Simulation summary

ωB97M-V//r2SCAN+rVV10 predicts that InMe3 adsorbed on bare anatase TiO2(001) (coverage 0.78 per nm², reacted: split into InCH3 (on O) and 2 × CH3 (on Ti), 2 In-C bonds opened) (remark: not checked against measurements; the real surface's reconstruction is left out; the surface is metastable, as it has a lower form; other products may be lower) has a reactive adsorption energy E_ads vs. gas-phase adsorbate (more negative = stronger binding) of -2.72 eV.
r2SCAN+rVV10 gives CF4 adsorbed at the bare (0001) face of β-Si3N4 (coverage 0.67 per nm², reacted: split into CF2 (on N) and 2 × F (on Si), 2 C-F bonds opened) (remark: not checked against measurements; the surface is metastable, as it has a lower form; other products may be lower) a reactive adsorption energy E_ads vs. gas-phase adsorbate (more negative = stronger binding) of -5.69 eV.
ωB97M-V//r2SCAN+rVV10 predicts that InMe3 adsorbed on GaN(0001), with three F for every four top Ga atoms (coverage 0.95 per nm², reacted: split into InC2H6 (on F and Ga) and CH3 (on Ga), 1 In-C bond opened) (remark: not checked against measurements; the slab has an unscreened polarization field) has a reactive adsorption energy E_ads vs. gas-phase adsorbate (more negative = stronger binding) of -3.66 eV.
r2SCAN+rVV10 predicts that HCOOH adsorbed on Si(100)-(2×1), with one F on each dimer atom (coverage 0.85 per nm², reacted: 1 of its O on 1 Si, its C on 1 Si, inserted into a surface bond, and in the surface 1 Si-Si bond opened) (remark: not checked against measurements; other products may be lower) has a reactive adsorption energy E_ads vs. gas-phase adsorbate (more negative = stronger binding) of -1.45 eV.